| crystal | space group | system | theory | result |
|---|---|---|---|---|
| ScIn | P4/mmm, no. 123 | neutral scandium antisite on the indium site, 32-atom cell | WC | density of states within about 0.4 eV of the Fermi level 0.961 states/eV per atom |
| Ba2YCu4O8 | Cmmm, no. 65 | cobalt atom occupying a copper lattice site (site 1 of 2), 25% Co | MS1 | density of states within about 0.4 eV of the Fermi level 0.199 states/eV per atom; spin polarisation near the Fermi level -17.79 % |
| Ni3InSnS2 | R-3m | Ge substituting for In, 1 in 4 | HSE06 hybrid DFT | density of states within about 0.4 eV of the Fermi level 0.284 states/eV per atom |
| BaZn5 | Cmcm, no. 63 | gold atom occupying a zinc lattice site (site 2 of 3), 1 in 20 | rVV10 | density of states within about 0.4 eV of the Fermi level 0.422 states/eV per atom |